DFT results

| compound | space group | system | theory | remark | result |
|---|---|---|---|---|---|
| O11 P2 W2 | Pnma | Sb-on-W substitution (Sb_{W}), site 4c at 0.2 0.25 0.6 | r2SCAN with HSE06 band edges | - | zero-phonon transition energy for hole capture by the q = -1 defect 2.74 eV; lattice relaxation energy for hole capture by the -1 charge state 1.17 eV; mean phonon energy ħω for hole capture at q = -1 81 meV; lower bound on the HR factor for hole capture at charge -1 14.4; classical barrier ΔEb for non-radiative hole capture in the -1 charge state 0.52 eV; emission peak energy for radiative hole capture in charge state -1 1.57 eV |
| wurtzite ZnO | P63mc | N on O's site next to S on O's site | HSE06 | N_O–S_O(+4) may not be converged; N_O–S_O can rearrange into a lower defect | total magnetization for charge state q = +4 1 Bohr magnetons |
| zinc-blende ZnTe | - | interstitial O diffusion, 2- charge state | HSE06 | - | 3D migration energy barrier Em 1.87 eV |
| B2 NiAl | - | indium dissolved at low concentration | r2SCAN | it replaces Al; with a chemical potential of -1.14 eV for the replaced atom | E_sol relative to the pure solute element 0.47 eV |
| Ba1 Cu1 La1 S3(100) surface | Pnma | S-terminated, with S (out of LaS), La (out of LaS) and Cu beneath, from the bulk band edges | r2SCAN | - | IP 6.5 eV |
| Si1 Ti3(001) surface | P4_2/n | terminated by Ti (out of TiSi), with Si (out of TiSi) and Ti beneath | r2SCAN | - | surface formation energy 2.1 J m-2 |
| zinc-blende Si0.5Ge0.5 | F-43m | P-P pair (P_{Ge}–P_{Ge}), an ordered alloy | HSE06 | P_Ge–P_Ge can rearrange into a lower defect | complex binding energy (Fermi level at the valence band maximum, positive means attraction) -0.33 eV; complex binding energy (Fermi level in the middle of the gap, positive means attraction) -0.33 eV |
| H1 Se2 V1 | R3m | - | r2SCAN+rVV10 | - | exfoliation energy (E_exf) 22.6 meV/Å²; E_exf per atom 51 meV atom⁻¹; monolayer ionization potential 6.14 eV; electron affinity of an isolated layer 4.39 eV |
| beta-GeSe2 | P21/c | Ge on Se's site, site 4e at 0.17 0.02 0.19, in the growth that favours it most | r2SCAN+rVV10 with HSE06 band edges | - | defect formation energy of the +2 charge state for EF at the valence band edge 0.53 eV; defect formation energy of the +1 charge state for EF at the valence band edge 1.21 eV; defect formation energy of the 0 charge state for EF at the valence band edge 1.37 eV; defect formation energy of the -1 charge state for EF at the valence band edge 2.85 eV; defect formation energy of the -2 charge state for EF at the valence band edge 4.64 eV |
| triclinic CaSi2O5 | - | C-on-O substitution (C_{O}), site 2i at 0.07 0.2 0.39 | HSE06 | further charges may be stable | ε(0/1−) − Ev 3.46 eV; Ec − ε(0/1−) 3.48 eV; ε(1−/2−) − Ev 4.19 eV; Ec − ε(1−/2−) 2.75 eV |
| diamond cubic Si | Fd-3m | Bi-Ni pair (Bi_{Si}–Ni_{i}) | r2SCAN | - | ε(1+/0) − Ev 0.69 eV |
| B3 Nb1 W1(131) surface | Cmcm | B-terminated, with B and W beneath | r2SCAN | - | electron work function 4.5 eV |